{"formula": "V4W5", "sg": "C2/m", "xc": "DFT-r2SCAN", "mean atomic volume [Å³/atom]": 14.7}